Calculated properties

β-Si3N4 (space group P63/m), interstitial Ag | r2SCAN with HSE06 band edges | FWHM at 300 K of the luminescence from hole capture by a centre of charge 0: 0.64 eV